Within r²SCAN, an O atom (bonded to 1 Ga and 2 Zn; 2.69 Å from the defect) at interstitial H (charge -1; as a hydroxyl; nearest metals Zn at 2.6 Å, Zn at 2.7 Å, In at 2.7 Å, In at 2.9 Å and Zn at 3.4 Å) in InGaZnO4 in the amorphous state (remark: not checked against measurements; a learned potential made the glass; it may ionize in a larger cell; metals trap two of the electrons, and in HSE06 such forms are almost never as stable as charge +1; without the cell's charged background, about 0.2 eV higher per unit of positive charge; with the core hole its sign may differ) is found to have an initial-state O 1s core-level shift (CLS) from the mean O binding energy in the defect-free film of 0.36 eV and an initial-state ΔBE(O 1s) vs. the same atom without the defect of -0.07 eV.